DFT results

chalcopyrite CuAlSe2 [I-42d], Ni substituting for Cu, 1 in 16 | DFT (PBEsol) | net μ_spin per cell: 1 μB | maximum site-projected spin moment: 0.667 μB
Fe2Se27Zn25 [R3m], two widely spaced dopants | r2SCAN meta-GGA | net μ_spin per cell: 8 μB | maximum site-projected spin moment: 3.445 μB
stishovite (O2Si) [P4_2/mnm], vanadium on the Si site, site fraction 1/16 | DFT (PBEsol) | net μ_spin per cell: 1 μB | maximum site-projected spin moment: 0.830 μB
Sr2CoO2Cl2 [I4/mmm], Fe substituting for Co, 1 in 5 | r2SCAN meta-GGA | net μ_spin per cell: 14.9 μB | maximum site-projected spin moment: 3.520 μB
Sc4In2AlN7 [Imm2], neutral N vacancy (site 2 of 7), 28-atom cell | r²SCAN+D3(BJ) (remark: doubtful: the moment doesn't fit the electron count, so bands are partly filled on this k-mesh) | net μ_spin per cell: 0.647 μB | maximum site-projected spin moment: 0.083 μB
K2Mn3S4 [P2/c], H_i^{×} center, supercell of 36 atoms | r²SCAN+rVV10 (remark: not the ground state) | net μ_spin per cell: 59 μB | maximum site-projected spin moment: 4.379 μB
Cd5Se5TeZn [P3], As_Se center (site 2 of 3), site fraction 1/15 | r2SCAN meta-GGA (remark: doubtful: the moment doesn't fit the electron count, so bands are partly filled on this k-mesh) | net μ_spin per cell: 0.754 μB | maximum site-projected spin moment: 0.183 μB
H6KRhSr [F-43m], H_i^{×} center, supercell of 36 atoms | DFT (PBEsol) | net μ_spin per cell: 0.926 μB | maximum site-projected spin moment: 0.159 μB